First-principles data

At the SCAN level, InTaScC (P3m1) (ordered, space group P3m1, 17% unlike pairs) shows a D(E) averaged from about 0.4 eV below to about 0.4 eV above EF of 0.329 states/eV per atom.